crystal & system & method & remark & result \\
\hline
binding of H2NSO3⁻ to [Cu(H2O)4]⁺ in water to form [Cu(H2NSO3)(H2O)3] and H2O & ligand, in any protonation state: sulfamate & PBE0-D3(BJ)/SMD//B3LYP-D4 with no outer waters & the same calculation in ωB97M-V/SMD missed its lab check; the method's mean absolute error on like measurements is 8.8 log units & log K for binding at 25 °C 4.2 \\
Ir-for-Pd substitution in amorphous Pd78Cu6Si16 & unweighted average over sites & DFT-r2SCAN & this method missed its lab check; a learned potential made the glass; sites were chosen for an easy hop of the host's atom & E_a(vacancy hop) − E_a(Pd self-hop), from barrier difference minus vacancy binding 0.28 eV \\